Simulation summary

| Formula | Symmetry | Functional | Dimensionless Fröhlich parameter α (electrons) | Binding energy of the large electron polaron [meV] | Hole Fröhlich coupling constant α | Large hole polaron binding energy [meV] | High-frequency dielectric constant ε∞ used in the polaron model | ε_static (polaron model input) |
|---|---|---|---|---|---|---|---|---|
| Mg1 O3 Zn2 | Imm2 | r²SCAN | 0.99 | 74.0 | 2.61 | 200.2 | 3.70 | 7.6 |